According to MS0, LiNbOsSn (space group F-43m) has a theoretical energy band gap of 0.52 eV.
At the DFT-HSE06 level, ScAgSe2 (space group P3m1) shows a theoretical energy band gap of 2.10 eV.